## PbZr0.5Ti0.5O3/KNbO3 on GdScO3(001)
a dielectric-dependent hybrid + spin-orbit coupling results
hole barrier from the first layer into the second: 0.920 eV
calculated first layer's gap: 3.102 eV
calculated second layer's gap: 2.932 eV

## Sr₀.₅Ca₀.₅Zr₀.₅Ti₀.₅O₃/KTaO₃ heterojunction on KTaO₃(001)
a dielectric-dependent hybrid + spin-orbit coupling results
hole barrier from the first layer into the second: -0.121 eV
calculated first layer's gap: 4.684 eV
calculated second layer's gap: 3.775 eV

## PbSnO3/PbSn0.5Ti0.5O3 on PbSn0.5Ti0.5O3(001)
a dielectric-dependent hybrid + spin-orbit coupling results
hole barrier from the first layer into the second: -0.347 eV
calculated first layer's gap: 3.168 eV
calculated second layer's gap: 3.298 eV

## SrHfO3/LaSc0.75Y0.25O3 on KTaO3(001)
a dielectric-dependent hybrid + spin-orbit coupling results
hole barrier from the first layer into the second: -0.530 eV
calculated first layer's gap: 6.313 eV
calculated second layer's gap: 6.356 eV